Within r2SCAN+rVV10, a Cl atom (bonded to Hf, and to Al of the surface; one of 3 alike) of intact adsorbed HfCl4 on clean α-Al2O3(1-102) slab (areal coverage of 0.82 per square nanometer) is found to have a d(Cl–Hf) of 2.46 Å, a bond length between adsorbate Cl and surface Al of 2.35 Å and a vertical position with respect to the top non-H surface atom prior to adsorption of 2.0 Å.